Simulation summary

- CsK₂Ag₃P₂ (R-3m, No. 166): r2SCAN+rVV10 energy offset between the first and second valence bands 0.00 eV
- CsYI₄ (C2/c, No. 15): r2SCAN+rVV10 energy offset between the first and second valence bands 0.00 eV